Computed values

We ran HSE06 on FeNiPt3 [C2/c, monoclinic] and found that its calculated band-gap energy is 0.0 eV.

When Cs2RbRhCl6 [Fm-3m, cubic] is calculated with r2SCAN + spin-orbit coupling, the hole-band spin splitting is 0.00 meV, the valence-band linear Rashba/Dresselhaus spin-splitting coefficient is 0.00 eV Å, the SOC-induced conduction-band spin splitting is 0.00 meV and the linear spin-splitting coefficient of the conduction band is 0.00 eV Å.

When Th3Pt4Al4 [Immm] is calculated with r²SCAN, the resistivity–mean free path product along the worst axis is 21.9 ×10⁻¹⁶ Ω m².

We ran r²SCAN on AgPdP2O7 [C2, monoclinic] and found that its number of electrons in occupied 2p states per O atom is 5.0 and its O 2p-band center vs. VBM (occupied states) is -4.25 eV.